First-principles data

compound, symmetry, system, method, remark, result
Na4HgP2, R-3m, +0.75% uniaxial strain along [0001], DFT (r2SCAN), -, calculated energy gap 1.23 eV
monoclinic Ag2 Au2 Ba1 Se8 Sn2 Sr1, P2, (001) plane strained biaxially by +2%, hybrid DFT (HSE06), -, a-axis length 7.155 Å; unit-cell edge length b 8.419 Å; unit-cell edge length c 7.776 Å; density 6.057 g/cm^3; nearest-neighbor distance averaged over all atoms 2.611 Å; shortest center-to-vertex distance in the Se coordination polyhedron 2.456 Å
hexagonal silver cyanide (AgCN), P6mm, -, PET-MAD-S 1.6+D3(BJ) (machine-learned potential), doubtful: it relaxed to a cell whose proportions differ from the given one's by over 8%, minimum optical phonon frequency ω_min at the Γ point (imaginary modes negative) 154.8 cm⁻¹
monoclinic C₁₂H₈AgN₅Se₃, C2, -, DFT (r2SCAN), doubtful: it includes the strain energy of another functional's geometry, heat of formation 0.15 eV/atom